1. cubic InAl$_{26}$P$_{27}$(110) slab (F$\bar{4}$3m, cubic): r2SCAN specific surface energy 1.03 J/m2
2. orthorhombic CuMg$_{2}$InS$_{4}$(100) slab (Pmn2$_{1}$, orthorhombic): r2SCAN specific surface energy 0.58 J/m2
3. CrNi3Sb4 (P-3m1), (10-10) surface: r2SCAN specific surface energy 0.87 J/m2
4. tetragonal Hf$_{4}$Bi$_{3}$Sb(001) slab (P4mm, tetragonal): r2SCAN+rVV10 specific surface energy 0.28 J/m2
5. hexagonal Zr$_{2}$TaB$_{6}$(10$\bar{1}$0) slab (P6/mmm, hexagonal): r2SCAN specific surface energy 2.72 J/m2
6. orthorhombic CuPtAsSe$_{2}$(150) slab (Cmc2$_{1}$, orthorhombic): r2SCAN specific surface energy 0.62 J/m2
7. ReOs (P-6m2), (10-10) surface: r2SCAN specific surface energy 3.41 J/m2
8. K8Ag8Bi7AlCl40 (P-1), (101) surface: r2SCAN (remark: perhaps lowered by a distortion) specific surface energy 0.16 J/m2